According to r²SCAN, interstitial N diffusion in molybdenum phosphide in P$\bar{6}$m2 (highest saddle point for 3D diffusion, N coordinated by 1 P and 1 Mo, host P displaced from lattice sites) (remark: rough, from a coarse k-mesh) has a relaxation volume of 10.7 Å³.
According to HSE, a defect pair of F at the N position and Ge at the Ga position in wurtzite gallium(III) nitride (most stable geometry for each charge state) (remark: not checked against measurements) has a relaxation volume (charge +1, Fermi level at the valence band top) of 5.8 Å³, a relaxation volume (charge +1, Fermi level at the conduction band bottom) of 11.9 Å³, a slope of the formation energy with tensile biaxial strain in the (001) plane (charge +1, Fermi level at the valence band top) of -160 meV/%, a slope of the formation energy with tensile strain under uniaxial stress along [100] (charge +1, Fermi level at the valence band top, minimum over orientations) of -75 meV/% and a slope of the formation energy with tensile strain under uniaxial stress along [100] (charge +1, Fermi level at the valence band top, maximum over orientations) of -13 meV/%.